DFT results

compound & symmetry & case & method & result \\
\hline
RuNiCu & Imm2 & +0.8% uniaxial strain along [010] & DFT-r2SCAN & mean atomic volume 12.0 Å³ per atom \\
Bi2Ge2Te5 & Cm, #8 & - & GLLB-SC & electron effective mass m* 0.11 m_e \\
C4H6N6O3 & C2/c, #15 & P = 4 GPa & vdW-DF-cx & calculated direct gap E_g,dir 2.270 eV \\
Y4Cu4Se3STe4 & Pm & - & DFT-PBEsol & lowest Γ-point phonon frequency excluding acoustic modes (imaginary reported as negative) 26.91 cm^-1 \\